Simulation summary

compound & symmetry & case & functional & remark & result \\
\hline
tetragonal lead ruthenium tantalum oxide Pb2RuTaO6 & P4/mmm, #123 & -1% biaxial strain in the (110) plane & OFR2 & - & density of states within about 0.2 eV of the Fermi level 0.258 states/eV per atom; spin polarisation near the Fermi level -67.10 %; largest spin moment on one atom 0.748 μB \\
trigonal Ti3Sn2S3Se7 & P3m1, #156 & - & DFT (LDA) & - & theoretical band gap 0.00 eV \\
tetragonal MnFeCoNi intermetallic & I-4m2, #119 & - & PBEsol+SOC & - & density of states within about 0.2 eV of the Fermi level 1.184 states/eV per atom; largest spin moment on one atom 1.880 μB; largest orbital moment on one atom, in size 0.044 μB \\
Zn3In2Se6 & R3 & +0.75% uniaxial strain along [11-20] & DFT-HSE06 & - & theoretical smallest direct gap 1.897 eV; hole mass (harmonic mean over directions) 0.411 m_e; energy relative to the unstrained cell 0.231 meV/atom; uniaxial stress, positive in tension 0.420 GPa \\
tetragonal rubidium cadmium lead telluride Rb2CdPbTe4 & I-42m, #121 & - & TPSSh & - & volume 37.7 Å³ per atom \\
orthorhombic cesium gallium telluride CsGaTe2 & Ama2, #40 & - & DFT-HSE06 & - & mean electron mass 0.73 electron masses \\
MnAu4Mg3 & I4/mmm & +2.25% biaxial strain in the (001) plane & DFT-r2SCAN & - & density of states within about 0.2 eV of the Fermi level 0.313 states/eV per atom; spin polarisation near the Fermi level -13.71 %; largest spin moment on one atom 4.210 μB; energy relative to the unstrained cell 2.877 meV/atom; mean in-plane stress, positive in tension 1.245 GPa \\
Ti2Nb2WRu3 & P4/mmm & - & r2SCAN+rVV10 & - & density of states within about 0.4 eV of the Fermi level 0.784 states/eV per atom \\
rhombohedral Ag2TeCl6 & R-3, #148 & R3 order with 67% unlike pairs & r2SCAN+D3(BJ) & - & energy relative to the R-3 order with 67% unlike pairs 0.000 meV/atom \\
orthorhombic Ba3Mg6Pt3Ag2Au & Fmm2, #42 & - & DFT-r2SCAN & doubtful: the average over energy may be far from the value at the Fermi level itself, and can even change the other way & density of states within about 0.4 eV of the Fermi level 0.421 states/eV per atom \\
monoclinic Sb2AsS2 & C2/m, #12 & - & HSE06+D3 & - & theoretical band gap 0.61 eV \\
tetragonal Co4Ga3Sn intermetallic & P4/mmm, #123 & +0.75% uniaxial strain along [100] & MS2 & - & density of states within about 0.2 eV of the Fermi level 0.497 states/eV per atom \\